Computed values

1. Hf3AlC2 MAX phase (20-21) in P63/mmc: r2SCAN+rVV10 E_surf 2.5 J/m²
2. ordered AlSb0.75As0.25 (3 1 1) in P-43m: r2SCAN+rVV10 E_surf 0.9 J/m²
3. ZnSc2O4 in Fd-3m, (100) surface: DFT-r2SCAN (remark: may be polar) E_surf 1.7 J/m²
4. V4SiN3 in Cmcm, (010) surface: DFT-r2SCAN E_surf 1.3 J/m²
5. Na2 Pt1 S2 (0 2 1) in Cmc21: r2SCAN+rVV10 E_surf 0.6 J/m²
6. CaZn11 in I41/amd, (411) surface: DFT-r2SCAN E_surf 1.2 J/m²
7. dimorphite (As4S3) in Pnma, (2 0 1) slab: r2SCAN+rVV10 E_surf 0.2 J/m²
8. Hf4GaN2 in P63/mmc, (10-10) surface: DFT-r2SCAN E_surf 1.9 J/m²